Simulation summary

LaCuZnAs2 (lanthanum copper zinc arsenide) (P3m1, No. 156) / r²SCAN / largest longitudinal e 0.36 C/m² / size of hydrostatic d 1.2 pC/N / largest thickness coupling k2 0.4 %